Relaxed structures from a DFT study of interstitial H in amorphous In-Ge oxide (In:Ge = 5:1)

They can include metastable forms and reference structures, such as a clean host or a free molecule. Learned potentials proposed many of the starting structures, and made any amorphous part.

A periodic cell (Ge10HIn50O95, charge +1), relaxed in r2SCAN:
156
Lattice="12.7731 0 0 0 12.7731 0 0 0 12.7731" pbc="T T T"
O 1.64 6.573 0.016
O 12.395 8.966 0.021
In 1.204 0.546 0.113
In 4.201 1.967 0.087
O 4.206 4.184 0.299
O 4.673 6.651 0.428
O 3.176 9.416 0.416
O 6.108 1.055 0.488
O 0.585 4.043 0.532
In 9.281 5.047 0.626
O 6.097 8.937 0.644
O 11.03 6.248 0.824
O 0.887 11.288 0.8
O 12.106 1.098 0.85
O 10.136 3.215 0.936
Ge 4.444 8.305 0.867
O 7.392 3.847 1.054
In 9.149 11.158 1.091
In 8.512 1.957 1.357
In 0.33 5.958 1.502
O 9.478 8.985 1.506
In 7.776 7.748 1.72
In 2.865 11.286 1.694
In 12.014 3.08 1.768
O 9.592 0.271 1.91
In 0.137 9.78 2.04
O 7.33 11.201 2.108
O 4.137 2.338 2.205
O 1.883 0.584 2.284
In 6.205 0.183 2.392
In 3.719 4.564 2.404
O 11.19 10.893 2.371
O 8.514 5.933 2.523
O 0.668 7.841 2.489
O 4.047 8.191 2.608
O 4.463 11.855 2.802
In 11.43 0.161 2.919
O 2.311 6.038 2.861
O 12.167 4.896 3.143
O 5.467 5.477 3.113
Ge 2.777 1.759 3.197
O 7.289 1.869 3.177
In 7.256 4.202 3.203
Ge 2.318 7.852 3.188
O 1.979 9.88 3.234
O 12.007 2.055 3.542
O 2.125 3.394 3.472
O 7.029 8.356 3.497
O 9.326 3.706 3.67
In 10.336 9.444 3.694
In 10.153 5.602 3.846
In 7.098 10.395 4.029
In 5.295 7.42 4.201
O 10.69 7.503 4.182
O 9.057 10.68 4.643
O 6.43 12.411 4.593
O 3.486 1.206 4.707
O 12.211 9.497 4.694
In 0.741 4.428 4.771
O 0.053 12.341 4.833
In 10.479 2.611 4.946
O 3.009 7.762 4.886
In 4.409 11.992 4.889
O 10.29 0.514 4.969
O 5.193 9.699 5.019
O 6.638 3.635 5.114
In 1.091 10.525 5.239
In 7.263 1.496 5.427
O 0.664 6.465 5.576
O 9.246 5.851 5.813
O 6.38 6.523 5.761
O 11.796 3.867 5.94
O 2.86 11.202 5.896
In 11.747 7.846 5.993
Ge 11.596 12.737 6.008
O 4.249 4.587 6.186
Ge 5.959 4.849 6.189
Ge 1.998 7.37 6.314
In 3.766 2.505 6.386
O 7.397 9.498 6.416
O 8.933 2.637 6.515
O 1.806 3.551 6.488
In 8.212 7.518 6.59
Ge 5.672 9.696 6.735
O 5.573 1.418 6.759
O 1.072 8.822 6.808
O 9.965 8.76 6.778
In 9.074 10.836 6.784
O 8.122 0.028 7.124
H 1.741 0.98 7.102
O 11.063 11.486 7.099
O 11.931 1.156 7.321
O 5.239 11.324 7.288
In 8.941 4.651 7.43
O 2.627 1.032 7.483
In 12.769 3.126 7.643
O 6.787 4.545 7.722
O 2.891 6.807 7.661
O 5.321 8.332 7.699
In 3.081 11.731 7.89
O 11.554 7.222 8.118
O 0.969 11.508 8.067
In 2.661 4.827 8.16
O 0.562 5.145 8.226
In 6.296 0.151 8.269
In 9.204 1.529 8.286
O 4.019 3.245 8.523
O 8.618 6.577 8.473
O 10.261 3.602 8.756
O 8.896 10.244 8.835
In 1.028 9.563 8.908
In 10.281 8.708 8.973
O 3.155 9.961 9.033
In 12.057 12.322 8.965
Ge 12.62 6.371 9.205
O 7.354 2.031 9.274
O 0.946 2.478 9.384
In 5.918 3.593 9.418
In 4.609 8.518 9.578
O 3.842 12.744 9.615
O 10.179 0.337 9.689
O 11.79 10.168 9.679
In 2.959 1.87 9.756
O 0.724 7.689 9.933
O 6.977 12.213 10.094
O 2.398 4.628 10.339
Ge 10.584 4.156 10.419
O 11.9 5.378 10.503
In 7.99 6.589 10.487
In 8.916 11.46 10.453
O 6.609 8.198 10.562
O 6.256 5.209 10.686
O 9.727 7.882 10.824
O 5.079 2.258 10.924
O 3.441 7.569 10.908
O 1.5 10.249 11.002
In 3.362 11.257 11.027
O 12.677 0.023 11.064
O 5.091 10.168 11.052
O 11.467 2.862 11.173
In 0.763 3.589 11.244
O 9.18 4.807 11.179
In 6.864 1.133 11.279
Ge 6.537 9.502 11.737
In 12.343 10.803 11.728
O 2.258 2.073 11.838
In 3.27 5.702 11.822
In 1.644 8.344 11.821
In 10.81 0.957 11.896
O 8.74 1.215 12.128
O 7.979 10.383 12.058
O 10.353 11.517 12.104
O 7.807 6.558 12.741
In 10.564 7.999 12.665
O 3.275 12.512 12.714
In 6.139 5.121 12.765

A periodic cell (Ge10HIn50O95, charge +1), relaxed in HSE06:
156
Lattice="12.7731 0 0 0 12.7731 0 0 0 12.7731" pbc="T T T"
O 1.632 6.6 0.028
O 12.384 8.981 0
In 1.202 0.547 0.104
In 4.195 1.997 0.081
O 4.211 4.21 0.301
O 4.685 6.672 0.408
O 3.181 9.409 0.431
O 6.069 1.045 0.473
O 0.559 4.062 0.523
In 9.286 5.058 0.63
O 6.098 8.944 0.641
O 12.109 1.113 0.815
O 11.027 6.266 0.82
O 0.886 11.298 0.793
Ge 4.454 8.312 0.88
O 10.132 3.236 0.968
O 7.397 3.858 1.05
In 9.146 11.146 1.077
In 8.546 1.952 1.357
In 0.321 5.966 1.505
O 9.483 8.998 1.479
In 7.804 7.755 1.724
In 2.865 11.298 1.676
In 12.016 3.082 1.757
O 9.617 0.247 1.884
In 0.157 9.771 1.99
O 7.346 11.219 2.116
O 4.108 2.373 2.189
O 1.893 0.605 2.269
In 6.211 0.184 2.372
In 3.72 4.569 2.412
O 11.231 10.869 2.416
O 8.527 5.939 2.525
O 0.663 7.846 2.501
O 4.05 8.178 2.614
O 2.318 6.048 2.826
O 4.459 11.87 2.779
In 11.433 0.15 2.912
O 7.315 1.855 3.144
O 12.166 4.903 3.149
O 5.471 5.46 3.113
Ge 2.772 1.776 3.193
In 7.276 4.196 3.182
Ge 2.319 7.848 3.181
O 1.971 9.875 3.22
O 11.984 2.042 3.507
O 2.117 3.402 3.484
O 6.995 8.37 3.462
O 9.336 3.728 3.697
In 10.381 9.47 3.754
In 10.15 5.619 3.862
In 7.092 10.402 4.016
In 5.313 7.389 4.183
O 10.672 7.517 4.21
O 6.414 12.431 4.578
O 3.492 1.218 4.69
O 9.028 10.635 4.675
In 0.733 4.428 4.779
O 12.2 9.489 4.809
O 0.059 12.306 4.831
In 10.48 2.602 4.935
O 2.998 7.744 4.872
In 4.4 11.996 4.857
O 10.327 0.515 4.967
O 5.229 9.735 5.025
O 6.689 3.632 5.09
In 1.11 10.504 5.234
In 7.249 1.5 5.425
O 0.655 6.456 5.589
O 9.266 5.854 5.846
O 6.378 6.507 5.756
O 11.821 3.81 5.935
O 2.867 11.215 5.884
In 11.731 7.823 6.027
Ge 11.62 12.727 6.007
O 4.273 4.532 6.119
Ge 5.965 4.826 6.157
Ge 2.005 7.348 6.309
In 3.763 2.498 6.39
O 8.939 2.611 6.516
O 1.815 3.559 6.497
O 7.394 9.467 6.491
In 8.216 7.502 6.634
Ge 5.671 9.706 6.745
O 5.582 1.431 6.766
O 9.954 8.748 6.821
O 1.127 8.806 6.827
In 9.065 10.822 6.808
O 8.114 0.02 7.132
H 1.747 0.967 7.092
O 11.038 11.508 7.101
O 12.014 1.124 7.31
O 5.238 11.324 7.314
In 8.912 4.629 7.427
O 2.631 1.024 7.466
In 0.032 3.094 7.627
O 2.906 6.736 7.62
O 6.769 4.513 7.696
O 5.244 8.357 7.69
In 3.074 11.726 7.883
O 11.554 7.234 8.136
O 0.971 11.489 8.072
In 2.621 4.808 8.203
O 0.534 5.131 8.231
In 6.298 0.15 8.258
In 9.164 1.529 8.3
O 4.005 3.262 8.54
O 8.574 6.529 8.486
O 10.197 3.596 8.778
In 1.047 9.556 8.906
O 8.927 10.264 8.86
In 12.049 12.301 8.948
In 10.303 8.733 8.995
O 3.157 9.978 9.053
Ge 12.614 6.365 9.208
O 7.335 2.041 9.282
O 0.978 2.508 9.382
In 5.91 3.603 9.415
In 4.612 8.533 9.589
O 3.799 12.745 9.614
O 10.174 0.342 9.672
O 11.812 10.163 9.673
In 2.964 1.868 9.764
O 0.73 7.68 9.92
O 6.977 12.247 10.089
Ge 10.571 4.158 10.417
O 2.365 4.661 10.372
O 11.879 5.38 10.488
In 7.991 6.593 10.498
In 8.9 11.483 10.459
O 6.611 8.207 10.571
O 6.283 5.193 10.695
O 9.727 7.89 10.823
O 5.075 2.267 10.923
O 3.439 7.562 10.893
O 12.666 0.014 11.043
O 1.502 10.239 11.008
In 3.357 11.257 11.016
O 5.085 10.169 11.061
O 11.462 2.867 11.163
In 0.758 3.587 11.248
O 9.195 4.827 11.204
In 6.856 1.148 11.286
Ge 6.53 9.508 11.742
In 12.345 10.808 11.708
O 2.257 2.077 11.841
In 3.254 5.72 11.847
In 1.656 8.341 11.8
In 10.813 0.953 11.872
O 8.739 1.226 12.129
O 7.955 10.415 12.053
O 10.35 11.516 12.091
In 10.566 8.004 12.657
O 3.247 12.502 12.695
In 6.145 5.131 12.764
O 7.806 6.565 12.756

A periodic cell (Ge10HIn50O95, charge -1), relaxed in r2SCAN:
156
Lattice="12.7731 0 0 0 12.7731 0 0 0 12.7731" pbc="T T T"
In 4.213 1.959 0.048
O 1.644 6.578 0.003
In 1.2 0.541 0.076
O 4.2 4.199 0.282
O 4.672 6.674 0.375
O 3.121 9.38 0.442
O 6.079 0.974 0.478
O 0.594 4.011 0.535
In 9.239 5.025 0.59
O 6.076 8.95 0.67
O 12.101 1.085 0.824
O 11.014 6.202 0.828
O 0.841 11.28 0.797
Ge 4.425 8.308 0.872
O 10.129 3.221 0.992
O 7.37 3.812 1.019
In 9.186 11.047 1.108
O 9.384 8.921 1.166
In 8.541 1.917 1.377
In 0.333 5.927 1.472
In 7.784 7.773 1.712
In 2.827 11.273 1.687
In 12.024 3.048 1.77
O 9.609 0.201 1.897
In 0.088 9.695 1.906
O 4.122 2.354 2.161
O 7.371 11.142 2.151
O 1.885 0.577 2.281
O 11.119 10.717 2.336
In 6.234 0.117 2.377
In 3.715 4.555 2.394
O 8.457 5.925 2.47
O 0.612 7.795 2.481
O 4.024 8.157 2.604
O 2.283 6.016 2.826
O 4.451 11.824 2.775
In 11.428 0.084 2.891
O 12.178 4.908 3.149
O 5.455 5.478 3.095
Ge 2.793 1.755 3.182
O 7.321 1.845 3.157
In 7.257 4.194 3.153
Ge 2.278 7.829 3.17
O 1.925 9.811 3.201
O 12.031 2.003 3.514
O 2.117 3.383 3.459
O 7.008 8.355 3.502
O 9.346 3.797 3.69
In 10.172 5.7 3.683
O 10.498 7.659 4.029
In 7.171 10.373 4.084
In 5.277 7.421 4.2
In 10.686 9.734 4.173
O 12.382 11.73 4.519
O 6.439 12.407 4.574
O 3.549 1.229 4.671
O 9.103 10.835 4.702
In 0.773 4.429 4.787
In 10.503 2.652 4.926
O 2.974 7.698 4.856
In 4.413 11.992 4.867
O 10.389 0.587 5.023
O 5.137 9.686 5.022
O 6.715 3.654 5.068
O 12.383 9.067 5.065
In 1.129 10.38 5.235
In 7.297 1.517 5.432
O 0.647 6.431 5.666
O 6.437 6.5 5.721
O 2.756 11.382 5.827
Ge 11.793 0.022 5.946
O 11.862 3.828 5.934
O 9.583 6.013 5.882
H 0.384 0.718 6.041
In 11.448 7.398 5.991
O 4.268 4.526 6.061
Ge 5.958 4.816 6.142
Ge 2.001 7.369 6.341
O 7.385 9.609 6.347
In 3.722 2.468 6.432
O 8.934 2.722 6.476
O 1.815 3.6 6.506
In 8.16 7.594 6.585
O 9.926 8.795 6.745
Ge 5.654 9.769 6.723
O 5.631 1.51 6.759
In 9.11 10.971 6.819
O 1.437 8.921 6.916
O 8.137 0.104 7.127
O 11.155 11.563 7.055
O 5.213 11.411 7.203
In 8.95 4.705 7.375
O 2.653 1.162 7.606
O 11.471 1.329 7.636
In 0.04 2.99 7.623
O 2.975 6.733 7.605
O 6.802 4.556 7.669
O 5.416 8.401 7.724
In 3.021 11.921 7.84
O 11.507 7.186 8.142
In 9.356 1.577 8.239
In 2.602 4.826 8.203
O 0.968 11.58 8.176
In 6.291 0.229 8.271
O 0.497 5.101 8.254
O 8.53 6.605 8.419
O 4.058 3.372 8.579
O 10.195 3.715 8.773
O 8.896 10.278 8.812
In 10.309 8.763 8.923
In 1.076 9.62 8.901
In 12.007 12.397 8.949
O 3.217 10.1 9.019
Ge 12.604 6.356 9.223
O 7.426 2.051 9.264
O 0.933 2.492 9.426
In 5.982 3.607 9.395
O 3.983 0.019 9.638
In 2.954 1.857 9.635
In 4.607 8.59 9.571
O 11.791 10.175 9.645
O 10.108 0.302 9.788
O 0.714 7.704 9.888
O 6.94 12.221 10.072
Ge 10.568 4.194 10.423
O 2.301 4.701 10.358
In 7.961 6.622 10.46
In 8.875 11.464 10.462
O 6.247 5.255 10.645
O 11.866 5.434 10.561
O 6.618 8.264 10.564
O 9.722 7.868 10.726
O 3.424 7.567 10.834
O 5.185 2.34 10.966
O 1.511 10.254 10.994
In 3.363 11.313 10.958
O 12.677 0.027 11.063
O 5.023 10.142 11.14
O 11.43 2.882 11.179
In 0.757 3.562 11.249
O 9.158 4.835 11.188
In 6.892 1.142 11.269
In 12.328 10.794 11.671
O 2.29 2.059 11.799
In 3.275 5.715 11.8
In 1.65 8.333 11.772
Ge 6.511 9.535 11.771
In 10.795 0.931 11.872
O 7.882 10.516 12.071
O 10.356 11.478 12.108
O 8.74 1.241 12.16
In 10.571 7.915 12.564
In 6.132 5.111 12.723
O 7.764 6.545 12.717
O 12.399 8.913 12.689
O 3.235 12.487 12.705

A periodic cell (Ge10HIn50O95, charge -1), relaxed in HSE06:
156
Lattice="12.7731 0 0 0 12.7731 0 0 0 12.7731" pbc="T T T"
In 4.212 1.984 0.04
O 1.627 6.608 0.012
In 1.2 0.54 0.068
O 4.204 4.224 0.28
O 4.682 6.691 0.359
O 3.129 9.38 0.449
O 6.043 0.962 0.468
O 0.571 4.032 0.527
In 9.248 5.039 0.599
O 6.075 8.955 0.663
O 12.107 1.101 0.791
O 11.015 6.223 0.809
O 0.839 11.288 0.807
Ge 4.431 8.313 0.875
O 10.127 3.244 1.018
O 7.376 3.828 1.026
In 9.188 11.051 1.099
O 9.379 8.928 1.163
In 8.575 1.918 1.389
In 0.321 5.939 1.476
In 7.794 7.767 1.712
In 2.825 11.287 1.68
In 12.027 3.05 1.757
O 9.637 0.19 1.885
In 0.104 9.693 1.886
O 4.096 2.389 2.148
O 7.39 11.159 2.165
O 1.893 0.603 2.269
In 6.235 0.113 2.361
In 3.721 4.564 2.399
O 11.139 10.697 2.357
O 8.485 5.931 2.483
O 0.615 7.805 2.491
O 4.032 8.152 2.603
O 2.298 6.031 2.777
O 4.445 11.836 2.766
In 11.445 0.075 2.881
O 7.336 1.826 3.135
In 7.274 4.2 3.139
O 5.459 5.474 3.099
Ge 2.788 1.776 3.179
O 12.18 4.907 3.15
Ge 2.288 7.827 3.158
O 1.929 9.8 3.198
O 12.009 1.996 3.482
O 2.117 3.397 3.478
O 6.997 8.367 3.476
O 9.348 3.792 3.712
In 10.176 5.678 3.721
O 10.55 7.621 4.053
In 10.661 9.682 4.138
In 7.16 10.379 4.084
In 5.295 7.41 4.186
O 12.463 11.772 4.498
O 6.425 12.414 4.567
O 3.543 1.234 4.659
O 9.095 10.772 4.714
In 0.761 4.42 4.802
O 2.967 7.679 4.84
In 4.402 12 4.85
In 10.505 2.627 4.919
O 10.417 0.569 5.007
O 6.744 3.658 5.044
O 5.167 9.707 5.027
O 12.327 9.135 5.145
In 1.147 10.363 5.222
In 7.288 1.525 5.421
O 0.633 6.433 5.657
O 6.422 6.492 5.725
O 2.776 11.357 5.832
O 11.867 3.785 5.922
O 9.567 6.01 5.906
Ge 11.814 12.763 5.914
O 4.285 4.473 6.016
In 11.446 7.421 6.019
H 0.366 0.731 6.098
Ge 5.959 4.799 6.117
Ge 2.003 7.345 6.327
In 3.722 2.462 6.432
O 7.383 9.586 6.385
O 8.938 2.701 6.469
O 1.807 3.595 6.521
In 8.147 7.577 6.632
Ge 5.657 9.78 6.731
O 5.646 1.512 6.756
O 9.902 8.774 6.786
In 9.119 10.948 6.821
O 1.456 8.898 6.906
O 11.151 11.575 7.042
O 8.162 0.091 7.118
O 5.226 11.412 7.233
In 8.926 4.684 7.371
O 2.686 1.147 7.597
In 0.039 2.979 7.623
O 6.787 4.526 7.644
O 2.967 6.668 7.565
O 11.473 1.345 7.689
O 5.371 8.423 7.727
In 3.022 11.91 7.846
In 6.339 0.231 8.246
In 9.366 1.573 8.237
In 2.561 4.803 8.242
O 11.504 7.202 8.155
O 0.968 11.576 8.178
O 0.469 5.102 8.251
O 8.491 6.564 8.432
O 4.043 3.381 8.604
O 10.147 3.722 8.79
O 8.925 10.297 8.823
In 10.32 8.78 8.943
In 1.083 9.621 8.887
In 12.001 12.391 8.934
O 3.205 10.095 9.029
Ge 12.597 6.36 9.222
O 7.425 2.051 9.255
O 0.968 2.534 9.418
In 5.98 3.603 9.389
In 2.947 1.842 9.623
In 4.603 8.6 9.581
O 11.805 10.175 9.637
O 3.914 0.005 9.667
O 10.101 0.295 9.792
O 0.72 7.705 9.87
O 6.944 12.251 10.067
Ge 10.563 4.202 10.423
O 2.266 4.746 10.388
O 11.848 5.444 10.544
In 7.963 6.621 10.47
In 8.863 11.475 10.464
O 6.284 5.23 10.649
O 6.616 8.261 10.575
O 9.715 7.878 10.73
O 3.422 7.569 10.833
O 5.207 2.349 10.975
O 1.503 10.246 10.997
In 3.35 11.296 10.972
O 12.669 0.021 11.051
O 5.027 10.146 11.131
O 11.431 2.891 11.166
O 9.177 4.854 11.212
In 6.896 1.153 11.277
In 0.761 3.56 11.255
In 12.325 10.8 11.656
O 2.292 2.062 11.804
In 3.254 5.736 11.828
In 1.647 8.334 11.752
Ge 6.507 9.535 11.772
In 10.796 0.931 11.851
O 7.871 10.524 12.064
O 10.352 11.476 12.102
O 8.741 1.252 12.174
In 10.568 7.929 12.56
In 6.135 5.112 12.715
O 7.76 6.545 12.735
O 12.385 8.933 12.68
O 3.208 12.474 12.701

A periodic cell (Ge10In50O95), relaxed in r2SCAN:
155
Lattice="12.7731 0 0 0 12.7731 0 0 0 12.7731" pbc="T T T"
O 1.654 6.595 0.047
O 12.387 8.964 0.022
In 1.204 0.551 0.094
In 4.199 1.964 0.062
O 4.186 4.193 0.298
O 4.669 6.662 0.403
O 3.153 9.411 0.426
O 6.108 1.033 0.496
O 0.579 4.05 0.529
In 9.269 5.054 0.632
O 6.08 8.944 0.656
O 12.104 1.101 0.833
O 11.022 6.253 0.829
O 0.872 11.291 0.796
Ge 4.426 8.307 0.867
O 10.119 3.228 0.973
O 7.378 3.851 1.058
In 9.137 11.155 1.093
In 8.5 1.955 1.359
In 0.32 5.962 1.502
O 9.466 8.982 1.512
In 7.759 7.752 1.728
In 2.855 11.287 1.688
In 12.011 3.076 1.759
O 9.584 0.267 1.9
In 0.132 9.784 2.045
O 7.322 11.198 2.116
O 4.136 2.329 2.187
O 1.884 0.578 2.279
In 6.192 0.183 2.402
In 3.703 4.557 2.402
O 11.177 10.888 2.367
O 8.5 5.936 2.529
O 0.655 7.841 2.492
O 4.036 8.174 2.607
O 4.457 11.837 2.803
In 11.414 0.156 2.918
O 2.295 6.032 2.884
O 12.158 4.898 3.141
O 5.451 5.474 3.109
Ge 2.784 1.75 3.194
O 7.286 1.872 3.18
In 7.248 4.199 3.205
Ge 2.305 7.856 3.19
O 1.969 9.879 3.236
O 2.111 3.382 3.441
O 11.988 2.048 3.526
O 7.015 8.352 3.509
O 9.322 3.714 3.69
In 10.323 9.45 3.7
In 10.143 5.605 3.845
In 7.08 10.395 4.036
In 5.281 7.412 4.212
O 10.689 7.504 4.162
O 9.04 10.677 4.647
O 6.418 12.416 4.592
O 3.503 1.204 4.699
O 12.203 9.496 4.689
In 0.75 4.449 4.753
O 0 12.34 4.825
O 3.002 7.765 4.884
In 4.394 11.986 4.895
O 10.254 0.516 4.952
In 10.484 2.614 4.956
O 5.172 9.691 5.014
O 6.665 3.647 5.12
In 1.06 10.548 5.265
In 7.264 1.498 5.442
O 0.651 6.482 5.558
O 9.271 5.868 5.829
O 6.37 6.514 5.771
O 11.86 3.798 5.947
O 2.841 11.199 5.9
In 11.726 7.843 5.988
Ge 11.545 12.73 6.006
O 4.256 4.555 6.204
Ge 5.955 4.832 6.202
Ge 1.98 7.385 6.304
O 1.855 3.623 6.438
O 7.37 9.502 6.411
In 3.719 2.445 6.456
O 8.932 2.635 6.509
In 8.187 7.519 6.599
Ge 5.64 9.721 6.734
O 5.601 1.459 6.782
O 1.048 8.827 6.803
O 9.944 8.752 6.769
In 9.04 10.83 6.795
O 8.109 0.018 7.146
O 11.036 11.455 7.08
O 5.219 11.359 7.244
O 11.79 1.153 7.337
In 8.939 4.654 7.43
O 2.587 1.149 7.614
In 0.167 2.969 7.562
O 6.801 4.559 7.733
O 2.887 6.848 7.652
O 5.313 8.356 7.707
In 2.989 11.901 7.86
O 0.912 11.48 8.034
O 11.556 7.204 8.101
In 2.676 4.871 8.158
O 0.568 5.114 8.187
In 6.256 0.157 8.293
In 9.211 1.527 8.284
O 8.619 6.603 8.483
O 4.027 3.34 8.603
O 10.152 3.587 8.799
O 8.886 10.209 8.839
In 1.042 9.564 8.9
In 10.279 8.678 8.967
O 3.152 10.05 8.996
In 12.028 12.304 8.953
Ge 12.638 6.337 9.172
O 7.354 2.014 9.274
O 0.882 2.477 9.427
In 5.941 3.596 9.434
In 4.577 8.57 9.571
O 3.944 12.754 9.636
O 10.163 0.314 9.701
In 2.916 1.84 9.654
O 11.777 10.152 9.682
O 0.711 7.68 9.913
O 6.983 12.195 10.102
O 2.307 4.719 10.338
Ge 10.56 4.157 10.423
In 8.912 11.432 10.45
O 11.879 5.377 10.473
In 7.978 6.603 10.495
O 6.591 8.209 10.562
O 6.261 5.228 10.691
O 9.71 7.897 10.836
O 3.424 7.587 10.891
O 5.146 2.296 10.966
O 1.498 10.247 10.994
In 3.359 11.28 10.991
O 12.672 0.011 11.052
O 5.069 10.165 11.081
O 11.436 2.877 11.207
In 0.749 3.595 11.24
O 9.177 4.837 11.206
In 6.873 1.12 11.283
Ge 6.523 9.5 11.746
In 12.337 10.798 11.722
O 2.267 2.069 11.798
In 3.258 5.714 11.815
In 1.626 8.341 11.81
In 10.806 0.948 11.88
O 8.745 1.232 12.132
O 7.968 10.376 12.069
O 10.344 11.504 12.107
In 10.553 8.004 12.671
O 3.261 12.506 12.706
In 6.127 5.116 12.763
O 7.79 6.569 12.755

A periodic cell (Ge10HIn50O95, charge +1), relaxed in r2SCAN:
156
Lattice="12.7731 0 0 0 12.7731 0 0 0 12.7731" pbc="T T T"
In 6.145 5.144 0.01
O 12.433 8.982 -0.001
In 1.234 0.585 0.116
In 4.218 1.992 0.088
O 4.202 4.206 0.28
O 4.682 6.69 0.319
O 3.19 9.388 0.355
O 6.123 1.064 0.487
O 0.63 4.029 0.621
In 9.28 5.062 0.625
O 6.128 8.95 0.638
O 0.875 11.324 0.745
O 12.119 1.115 0.803
O 11.052 6.237 0.822
Ge 4.474 8.318 0.846
O 10.123 3.219 0.916
O 7.394 3.853 1.045
In 9.179 11.15 1.081
In 8.503 1.952 1.33
In 0.362 5.978 1.522
O 9.519 9 1.492
In 2.881 11.264 1.629
In 7.808 7.787 1.717
In 11.978 3.094 1.77
O 9.62 0.274 1.86
In 0.167 9.809 2.04
O 7.359 11.209 2.104
O 4.136 2.356 2.201
O 1.891 0.605 2.264
In 6.218 0.184 2.393
In 3.697 4.578 2.383
O 11.217 10.906 2.388
O 8.505 5.959 2.506
O 0.629 7.85 2.499
O 4.098 8.179 2.576
O 4.469 11.853 2.741
O 2.325 6.097 2.784
In 11.436 0.178 2.893
O 12.152 4.907 3.144
O 5.47 5.477 3.055
Ge 2.323 7.935 3.139
O 2.05 9.845 3.084
Ge 2.783 1.766 3.202
O 7.312 1.862 3.166
In 7.247 4.198 3.188
O 11.969 2.067 3.534
O 2.126 3.407 3.465
O 7.051 8.359 3.508
O 9.322 3.753 3.624
In 10.147 5.649 3.81
In 10.386 9.499 3.753
In 7.099 10.402 4.02
In 5.308 7.402 4.171
O 10.711 7.537 4.159
O 6.386 12.409 4.579
O 3.473 1.177 4.706
O 12.263 9.514 4.749
O 9.047 10.693 4.665
In 0.728 4.421 4.75
O 3.003 7.772 4.84
In 4.349 11.919 4.82
O 12.703 12.418 4.849
O 10.149 0.584 4.935
In 10.427 2.669 4.925
O 5.175 9.705 4.983
O 6.649 3.623 5.096
In 7.248 1.474 5.439
O 0.662 6.438 5.566
O 6.364 6.491 5.742
In 0.871 10.688 5.664
O 9.284 5.864 5.807
O 11.82 3.818 5.936
O 2.808 11.208 5.893
Ge 11.438 0.051 5.979
In 11.741 7.806 5.989
O 4.244 4.523 6.186
Ge 5.949 4.809 6.184
Ge 1.997 7.376 6.255
O 7.361 9.479 6.411
In 3.706 2.395 6.468
O 8.917 2.657 6.519
O 1.825 3.56 6.455
In 8.186 7.504 6.567
Ge 5.627 9.713 6.707
O 5.597 1.456 6.802
O 9.957 8.734 6.77
O 1.031 8.758 6.849
In 9.008 10.809 6.806
O 11.008 11.47 6.999
O 8.099 0.015 7.148
O 5.214 11.344 7.233
O 11.749 1.164 7.369
In 8.965 4.668 7.431
In 0.103 2.982 7.54
O 2.887 6.83 7.612
O 2.571 1.171 7.744
O 6.815 4.573 7.711
O 5.274 8.343 7.665
O 0.881 11.389 7.865
In 3.02 11.912 7.854
In 2.721 4.859 8.084
O 11.542 7.108 8.088
In 6.24 0.131 8.296
In 9.196 1.533 8.283
O 0.594 5.01 8.257
O 8.632 6.613 8.475
O 4.08 3.351 8.57
O 10.209 3.588 8.79
O 8.942 10.209 8.846
In 1.096 9.506 8.907
In 11.942 12.146 8.87
In 10.271 8.613 8.952
O 3.169 10.069 8.982
Ge 12.648 6.295 9.167
O 7.36 2.023 9.297
In 5.984 3.621 9.422
O 0.807 2.41 9.495
In 4.613 8.573 9.553
O 11.821 10.103 9.647
O 4.032 12.728 9.62
O 10.159 0.298 9.674
In 3.111 1.876 9.745
H 0.402 1.594 9.86
O 0.713 7.639 9.899
O 6.988 12.186 10.1
O 2.377 4.586 10.31
Ge 10.589 4.14 10.431
O 11.926 5.348 10.507
In 8 6.594 10.498
O 6.629 8.214 10.53
In 8.917 11.441 10.451
O 6.269 5.229 10.701
O 3.395 7.557 10.786
O 9.749 7.866 10.837
O 12.703 0.056 10.906
O 5.099 2.282 10.934
O 1.525 10.234 10.968
In 3.394 11.268 10.979
O 5.097 10.146 11.068
O 11.497 2.868 11.206
O 9.197 4.817 11.192
In 6.864 1.113 11.272
In 0.777 3.712 11.348
In 3.304 5.71 11.741
Ge 6.564 9.496 11.725
In 12.39 10.827 11.697
O 2.268 2.091 11.785
In 1.637 8.315 11.8
In 10.813 0.946 11.864
O 8.748 1.205 12.107
O 8.007 10.375 12.059
O 10.402 11.514 12.083
O 1.606 6.501 12.693
O 7.811 6.58 12.742
In 10.609 7.999 12.668
O 3.278 12.521 12.673
